Computed values

compound, space group, system, method, theoretical band gap [eV]
monoclinic C5H6N4S, "P21, No. 4", -, HSE06+D3, 2.19
tetragonal MgCdSi2As4, "I-4, No. 82", -, TASK, 2.19
monoclinic ZnN6, "C2, No. 5", "+2.4% (010) biaxial strain, out-of-plane dimension fixed", r2SCAN, 3.89
W3MoO12, I4mm, +1.2% uniaxial strain along [100], evGW0@r²SCAN, 1.15